Computed values

Q: What does r2SCAN meta-GGA give for Hg2ZnSTe2 (No. 119) (remark: without LO-TO splitting)?
A: The top optical phonon is 225 cm⁻¹.

Q: What does SevenNet-l3i5 (machine-learned potential) give for GdSbSO2 (No. 8) (remark: without LO-TO splitting)?
A: The top optical phonon is 517 cm⁻¹.